Calculated properties

CrB-type nickel monoboride (shear strain of +2.25% between the [100] and [010] directions) was studied in MVS, where its density of states within about 0.2 eV of the Fermi level equals 0.283 states/eV per atom and its mean Fermi velocity equals 4.619 10⁵ m/s. Within HSE, MgTiPd2 [Fm-3m] is found to have a density of states within about 0.2 eV of the Fermi level of 0.558 states/eV per atom, a mean Fermi velocity of 5.803 10⁵ m/s, a shear modulus (Hill average) of 37.57 GPa, a Young's modulus (Hill average) of 103.2 GPa, an elastic constant C11 of 160.7 GPa and an elastic constant C12 of 124.4 GPa. Within BEEF-vdW, TiNbGa2As2 [P4mm] (lattice fixed to that of TiNbSi2As2) is found to have a density of states within about 0.2 eV of the Fermi level of 0.471 states/eV per atom. Within rev-vdW-DF2, famatinite Cu3SbS4 [I-42m] (+2% [100] uniaxial strain) is found to have a density of states within about 0.2 eV of the Fermi level of 0.206 states/eV per atom. Within r²SCAN, CaZn4Si3 [P4/mmm] is found to have a density of states within about 0.2 eV of the Fermi level of 0.184 states/eV per atom. Within LDA, Ta2ZnAl [I4/mmm] (lattice fixed to that of Ta2AuAl) is found to have a density of states within about 0.2 eV of the Fermi level of 0.445 states/eV per atom. Ir5LiAl4 [P4/mmm] (lattice fixed to that of Ir5ZnAl4) was studied in r²SCAN, where its density of states within about 0.2 eV of the Fermi level equals 0.243 states/eV per atom. Fe2AlSi [P4/mmm] (-3.6% biaxial strain in the (100) plane) was studied in MS-B86bl, where its density of states within about 0.2 eV of the Fermi level equals 0.707 states/eV per atom, its mean Fermi velocity equals 3.046 10⁵ m/s, its energy relative to the unstrained cell equals 38.45 meV/atom and its mean in-plane stress, positive in tension equals -16.80 GPa. CoIn2Cu [P4/mmm] was studied in r²SCAN (remark: not the ground state), where its density of states within about 0.2 eV of the Fermi level equals 0.349 states/eV per atom, its mean Fermi velocity equals 6.360 10⁵ m/s, its spin polarisation near the Fermi level equals -28.73 % and its largest spin moment on one atom equals 1.151 μB. Within TM, Ga3Al5 [Cmmm] (remark: doubtful: the cell isn't fully relaxed) is found to have a density of states within about 0.2 eV of the Fermi level of 0.394 states/eV per atom. Within OFR2, Ag6InSb [P-6m2] is found to have a density of states within about 0.2 eV of the Fermi level of 0.261 states/eV per atom. Within GGA-PBEsol, TiPtAl [P6_3/mmc] (+2.4% [11-20] uniaxial strain) is found to have a density of states within about 0.2 eV of the Fermi level of 0.666 states/eV per atom, an energy relative to the unstrained cell of 5.863 meV/atom and a uniaxial stress, positive in tension of 5.156 GPa.